Computed values

macedonite (PbTiO₃), Ru incorporated on the Pb sublattice (Ru(Pb)), 1/8 substitution
functional: r2SCAN+rVV10
net spin magnetic moment per cell: 2 μ_B
largest atomic spin magnetic moment: 1.442 μ_B

CrAl₈ [I4/mmm], (001)-oriented surface, 3.9 Å thick
functional: r2SCAN+SOC
magnetization M: 0.45 μB per atom

Pd₅CdP [P4/mmm], neutral interstitial N atom (Nᵢ), vs. pure elements, 28 atoms/cell
functional: rev-vdW-DF2
remark: doubtful: it includes the strain energy of another functional's geometry
formation energy: 2.22 eV

Rb₂CdSbH [P2₁/m], (010)-oriented surface, 7.1 Å thick
functional: GGA-PBEsol
theoretical direct band gap: 1.044 eV